Calculated properties

- non-crystalline In–Ga–Zn oxide with [In]:[Ga]:[Zn] = 5:1:3, In atom (bonded to 6 O; 2.52 Å from the defect) at interstitial H (charge -1; as a hydroxyl; nearest metals In at 2.3 Å, Zn at 2.5 Å, In at 2.5 Å, In at 2.7 Å and Zn at 3.0 Å): r2SCAN (remark: not checked against measurements; a learned potential made the glass; metals trap two of the electrons, and in HSE06 such forms are almost never as stable as charge +1; includes a lasting rearrangement of the glass; without the cell's charged background, about 0.2 eV higher per unit of positive charge; with the core hole its sign may differ) initial-state In 1s binding-energy shift (relative to its element's mean in the defect-free film) 0.04 eV, initial-state In 1s binding-energy shift (relative to the same atom without the defect) -0.20 eV